- (1 1 0) Cr3CAs surface (space group Cmcm), 11.2 Å thin film: r²SCAN (remark: not the ground state; doubtful) surface energy σ 1.44 J m-2
- tantalum monoxide (TaO) (space group Pm-3m), (1 1 0) facet, 12.8 Å thin film: HISS (remark: doubtful: it includes the strain energy of another functional's geometry) surface energy σ 3.09 J m-2
- lutetium phosphate (LuPO4) (space group I41/a), (0 0 1) facet, 11.0 Å thin film: HSE surface energy σ 0.73 J m-2
- (1 1 0) Ti3Ir surface (space group Fm-3m), 4.4 Å thin film: rMS-RPBEl (remark: doubtful: it includes the strain energy of another functional's geometry) surface energy σ 1.98 J m-2
- (1 1 0) HfTa2Mn3 surface (space group P4/mmm), 4.3 Å thin film: r²SCAN surface energy σ 2.29 J m-2
- cesium uranate (Cs2UO4) (space group I4/mmm), (1 0 0) facet, 4.4 Å thin film: GGA-PBEsol surface energy σ 0.46 J m-2
- (1 1 0) tetragonal iron disilicide surface, 7.6 Å thin film: r²SCAN surface energy σ 1.93 J m-2
- (0 0 1) Zr2CrN3 surface (space group Immm), 9.3 Å thin film: MACE-MPA-0 (machine-learned potential) surface energy σ 2.20 J m-2
- potassium hexafluorobromate (KBrF6) (space group R-3m), (11-20) facet, 11.5 Å thin film: r²SCAN surface energy σ 0.09 J m-2
- (1 0 0) SrIn5 surface (space group Cmmm), 9.4 Å thin film: MACE-MPA-0 (machine-learned potential) surface energy σ 0.43 J m-2
- silver indium selenide (AgInSe2) (space group Pna21), (1 0 0) facet, 3.7 Å thin film: HISS (remark: doubtful: it includes the strain energy of another functional's geometry) surface energy σ 0.29 J m-2
- (1 1 0) Zr4PtCu surface (space group P4/mmm), 4.6 Å thin film: GGA-PBEsol surface energy σ 1.82 J m-2
- (10-10) ScTiNi surface (space group P-62m), 14.5 Å thin film: HSE (remark: doubtful: it includes the strain energy of another functional's geometry) surface energy σ 2.16 J m-2
- Ti2VC2 (space group C2/m), (001) surface, 22.1 Å film: GGA-PBEsol surface energy σ 2.74 J m-2
- (1 0 0) Pd6Cu2Ge surface (space group C2/m), 8.0 Å thin film: r²SCAN+SOC surface energy σ 1.64 J m-2
- (0 1 0) V2Rh3 surface (space group Immm), 3.6 Å thin film: HISS (remark: doubtful: it includes the strain energy of another functional's geometry) surface energy σ 2.24 J m-2